We ran r2SCAN+rVV10 on CuSiO3 in Pmma and found that its magnetic moment is 0.00 μB per atom.
We ran r2SCAN+U on CoCrO4 in Cmcm and found that its magnetic moment is 0.00 μB per atom.